DFT results

When PrPdCu4 (space group F-43m) is calculated with r²SCAN, the volume is 15 Å³ per atom.
We ran PBE on YLaSiCl (space group P3m1) and found that its volume is 28 Å³ per atom.
When Hf$_2$Si (space group I4/mcm) is calculated with r²SCAN, the volume is 19 Å³ per atom.
When CdBr$_2$ (space group P$\bar{3}$m1) is calculated with r²SCAN+rVV10, the volume is 29 Å³ per atom.